First-principles data

formula & space group & functional & result \\
\hline
CaCN$_2$ (calcium carbodiimide) & R$\bar{3}$m, rhombohedral & DD-r2SCANH & theoretical electronic band gap 6.18 eV \\
Sr5In2Se6 & R-3m & DFT-HSE06 & theoretical minimum direct energy gap 1.79 eV \\